Crystal; Space group; System; Method; Remark; Result
β-gallium(III) oxide; C2/m, #12; Ge replacing Ga complexed with N replacing O, lowest-energy configuration for each charge state; DD-r2SCAN; "the pair may not be bound; not checked against measurements"; "lowest eigenvalue of the elastic dipole tensor in charge state +2, with the Fermi level at the VBM (positive for lattice expansion) -7.1 eV; intermediate principal value of the elastic dipole tensor (positive = expansive) for charge state +2, Fermi level at the VBM 2.5 eV; P_1 in the +2 charge state for E_F = E_v (elastic dipole principal values ordered P_1 ≥ P_2 ≥ P_3, positive for dilatation of the crystal) 7.5 eV"
alpha-aluminum oxide; -; C replacing O complexed with Si replacing Al, lowest-energy configuration for each charge state; HSE06 hybrid DFT; "the supercell may bias an open shell's anisotropy; not checked against measurements"; "algebraically smallest eigenvalue of P_ij, the elastic dipole tensor, in the 0 charge state (positive if the crystal expands) 0.1 eV; intermediate principal elastic dipole component, charge 0 (sign convention: positive = expansive) 5.2 eV; largest eigenvalue of the defect force-dipole tensor at charge 0 (positive when the defect expands the lattice) 7.9 eV"
4H-SiC; P63mc; B on C's site next to Sc on Si's site, in its lowest form at each charge; r2SCAN meta-GGA; not checked against measurements; "algebraically smallest eigenvalue of P_ij, the elastic dipole tensor, in the 0 charge state (positive if the crystal expands) 11.6 eV; intermediate principal elastic dipole component, charge 0 (sign convention: positive = expansive) 17.2 eV; largest eigenvalue of the defect force-dipole tensor at charge 0 (positive when the defect expands the lattice) 21.3 eV"
wurtzite GaN; P63mc; Fe on Ga's site next to Li on Ga's site, in its lowest form at each charge; HSE06 hybrid DFT; not checked against measurements; "lowest eigenvalue of the elastic dipole tensor in charge state -1, with the Fermi level at the VBM (positive for lattice expansion) 0.9 eV; intermediate principal value of the elastic dipole tensor (positive = expansive) for charge state -1, Fermi level at the VBM 2.9 eV; P_1 in the -1 charge state for E_F = E_v (elastic dipole principal values ordered P_1 ≥ P_2 ≥ P_3, positive for dilatation of the crystal) 3.6 eV"
monoclinic hafnia; -; S replacing O complexed with Sn replacing Hf, lowest-energy configuration for each charge state; HSE06 hybrid DFT; not checked against measurements; "lowest eigenvalue of the elastic dipole tensor in charge state -2, with the Fermi level at the VBM (positive for lattice expansion) 11.9 eV; intermediate principal value of the elastic dipole tensor (positive = expansive) for charge state -2, Fermi level at the VBM 27.6 eV; P_1 in the -2 charge state for E_F = E_v (elastic dipole principal values ordered P_1 ≥ P_2 ≥ P_3, positive for dilatation of the crystal) 40.8 eV"
diamond cubic Si; Fd-3m; Pt on Si's site next to interstitial H, in its lowest form at each charge; r2SCAN meta-GGA; the spin is unsure; "lowest eigenvalue of the elastic dipole tensor in charge state -1, with the Fermi level at the VBM (positive for lattice expansion) -7.5 eV; intermediate principal value of the elastic dipole tensor (positive = expansive) for charge state -1, Fermi level at the VBM 1.0 eV; P_1 in the -1 charge state for E_F = E_v (elastic dipole principal values ordered P_1 ≥ P_2 ≥ P_3, positive for dilatation of the crystal) 8.1 eV"
2H-aluminum nitride; -; Ti replacing Al complexed with Y replacing Al, lowest-energy configuration for each charge state; HSE06 hybrid DFT; not checked against measurements; "lowest eigenvalue of the elastic dipole tensor in charge state +1, with the Fermi level at the VBM (positive for lattice expansion) 19.1 eV; intermediate principal value of the elastic dipole tensor (positive = expansive) for charge state +1, Fermi level at the VBM 19.3 eV; P_1 in the +1 charge state for E_F = E_v (elastic dipole principal values ordered P_1 ≥ P_2 ≥ P_3, positive for dilatation of the crystal) 20.7 eV"